DFT results

Compound; Space group; System; Method; Remark; Mean density of states in a window of roughly ±0.2 eV centred on EF [states/eV per atom]
orthorhombic Cu1 Pd2 Pt1; Cmcm; (010) face, thickness t = 7.7 Å; r²SCAN+rVV10; doubtful; 1.338
tetragonal Ca4 Se5 Y1; I4/mmm; -; HSE06 hybrid DFT; -; 0.145
tetragonal Pt4 Si3 Sr2; I-4m2; (100) face, thickness t = 8.3 Å; WC; -; 0.547
orthorhombic Al2 As2 Ga1 P1; Immm; -; DFT (PBEsol); -; 0.408